* C2H6 on Si(110) terminated by one H atom per surface Si atom, adsorbed without dissociation, 0.80/nm²: HSE06-D3//r²SCAN+rVV10 (remark: not checked against measurements) adsorption energy (negative if bound) -0.20 eV